| Compound | Symmetry | Functional | Result |
|---|---|---|---|
| Y-114 (BaYCo4O7) | No. 36 | r2SCAN+U | EFG tensor eigenvalue Vzz for Ba -12.4 ×10²¹ V/m²; asymmetry parameter of the electric field gradient at Ba 0.59; modulus of the barium nuclear quadrupole coupling e²Qq/h 71.0 MHz; highest NQR transition frequency for Ba 37.5 MHz; EFG tensor eigenvalue Vzz for Y 1.86 ×10²¹ V/m²; asymmetry parameter of the electric field gradient at Y 0.14 |
| Al2Cu2Ni | No. 15 | DFT (r2SCAN) | EFG tensor eigenvalue Vzz for Ni 2.78 ×10²¹ V/m²; asymmetry parameter of the electric field gradient at Ni 0.11; modulus of the nickel nuclear quadrupole coupling e²Qq/h 10.9 MHz; highest NQR transition frequency for Ni 5.45 MHz; EFG tensor eigenvalue Vzz for Cu 2.22 ×10²¹ V/m²; asymmetry parameter of the electric field gradient at Cu 0.64 |
| La3Ni8Al | R3m | DFT (r2SCAN) | EFG tensor eigenvalue Vzz for Al -0.67 ×10²¹ V/m²; asymmetry parameter of the electric field gradient at Al 0.00; modulus of the aluminum nuclear quadrupole coupling e²Qq/h 2.36 MHz; highest NQR transition frequency for Al 0.707 MHz |
| C35H30BrFN4O4 | No. 1 | r2SCAN+rVV10 | EFG tensor eigenvalue Vzz for Br 73.4 ×10²¹ V/m²; asymmetry parameter of the electric field gradient at Br 0.05; modulus of the bromine nuclear quadrupole coupling e²Qq/h 548 MHz; highest NQR transition frequency for Br 274 MHz; EFG tensor eigenvalue Vzz for F 29.6 ×10²¹ V/m²; asymmetry parameter of the electric field gradient at F 0.01 |
| CsTlSn2Cl6 | C2/c | r2SCAN+rVV10 | EFG tensor eigenvalue Vzz for Cs -4.58 ×10²¹ V/m²; asymmetry parameter of the electric field gradient at Cs 0.32; modulus of the cesium nuclear quadrupole coupling e²Qq/h 0.380 MHz; highest NQR transition frequency for Cs 0.081 MHz; EFG tensor eigenvalue Vzz for Tl -11.4 ×10²¹ V/m²; asymmetry parameter of the electric field gradient at Tl 0.13 |
| FeNi3La4O12 | No. 2 | r2SCAN+U | EFG tensor eigenvalue Vzz for Fe 0.60 ×10²¹ V/m²; asymmetry parameter of the electric field gradient at Fe 0.36 |
| TaIn2TlCl8 | No. 2 | r2SCAN+rVV10 | EFG tensor eigenvalue Vzz for Tl -14.1 ×10²¹ V/m²; asymmetry parameter of the electric field gradient at Tl 0.81; EFG tensor eigenvalue Vzz for In -11.3 ×10²¹ V/m²; asymmetry parameter of the electric field gradient at In 1; modulus of the indium nuclear quadrupole coupling e²Qq/h 212 MHz; highest NQR transition frequency for In 32.3 MHz |
| TaRu2Ge | No. 139 | DFT (r2SCAN) | EFG tensor eigenvalue Vzz for Ru 3.40 ×10²¹ V/m²; asymmetry parameter of the electric field gradient at Ru 0.00; modulus of the ruthenium nuclear quadrupole coupling e²Qq/h 37.8 MHz; highest NQR transition frequency for Ru 11.3 MHz; EFG tensor eigenvalue Vzz for Ta -6.02 ×10²¹ V/m²; asymmetry parameter of the electric field gradient at Ta 0.00 |
| MgYCsS3 | No. 63 | r2SCAN+rVV10 | EFG tensor eigenvalue Vzz for Mg -1.54 ×10²¹ V/m²; asymmetry parameter of the electric field gradient at Mg 0.36; modulus of the magnesium nuclear quadrupole coupling e²Qq/h 7.43 MHz; highest NQR transition frequency for Mg 2.17 MHz |
| In3ScY5 | No. 189 | DFT (r2SCAN) | EFG tensor eigenvalue Vzz for Sc -0.77 ×10²¹ V/m²; asymmetry parameter of the electric field gradient at Sc 0.00; modulus of the scandium nuclear quadrupole coupling e²Qq/h 4.11 MHz; highest NQR transition frequency for Sc 0.881 MHz |
| lead manganese tungstate (Pb2MnWO6) | No. 62 | r2SCAN+U | EFG tensor eigenvalue Vzz for W -17.7 ×10²¹ V/m²; asymmetry parameter of the electric field gradient at W 0.97 |
| Ga2AuRh3 | No. 123 | DFT (r2SCAN) | EFG tensor eigenvalue Vzz for Ga 0.26 ×10²¹ V/m²; asymmetry parameter of the electric field gradient at Ga 0.00; modulus of the gallium nuclear quadrupole coupling e²Qq/h 1.06 MHz; highest NQR transition frequency for Ga 0.528 MHz |
| MoWTa | No. 156 | DFT (r2SCAN) | EFG tensor eigenvalue Vzz for Ta 3.23 ×10²¹ V/m²; asymmetry parameter of the electric field gradient at Ta 0.00; modulus of the tantalum nuclear quadrupole coupling e²Qq/h 247 MHz; highest NQR transition frequency for Ta 53.0 MHz; EFG tensor eigenvalue Vzz for W -2.64 ×10²¹ V/m²; asymmetry parameter of the electric field gradient at W 0.00 |
| Mg3RuAg2In3 | P-62m | DFT (r2SCAN) | EFG tensor eigenvalue Vzz for Mg 0.57 ×10²¹ V/m²; asymmetry parameter of the electric field gradient at Mg 0.96; modulus of the magnesium nuclear quadrupole coupling e²Qq/h 2.75 MHz; highest NQR transition frequency for Mg 0.734 MHz; EFG tensor eigenvalue Vzz for Ru 3.04 ×10²¹ V/m²; asymmetry parameter of the electric field gradient at Ru 0.00 |
| Rh2ZrSr | No. 123 | DFT (r2SCAN) | EFG tensor eigenvalue Vzz for Sr -8.76 ×10²¹ V/m²; asymmetry parameter of the electric field gradient at Sr 0.00; modulus of the strontium nuclear quadrupole coupling e²Qq/h 64.6 MHz; highest NQR transition frequency for Sr 10.8 MHz; EFG tensor eigenvalue Vzz for Zr 1.30 ×10²¹ V/m²; asymmetry parameter of the electric field gradient at Zr 0.00 |
| Al4Pt3NiCa2 | No. 115 | DFT (r2SCAN) | EFG tensor eigenvalue Vzz for Ca 1.30 ×10²¹ V/m²; asymmetry parameter of the electric field gradient at Ca 0.14; modulus of the calcium nuclear quadrupole coupling e²Qq/h 1.28 MHz; highest NQR transition frequency for Ca 0.274 MHz; EFG tensor eigenvalue Vzz for Ni 1.49 ×10²¹ V/m²; asymmetry parameter of the electric field gradient at Ni 0.00 |